K₂SCl₄Br₂ (I4/m) / HSE06 / a-axis length 7.089 Å / cell parameter along the c axis 10.20 Å / mass density 2.668 g/cm3 / average nearest-neighbor distance ⟨d_NN⟩ 2.575 Å / closest atom–atom distance 2.302 Å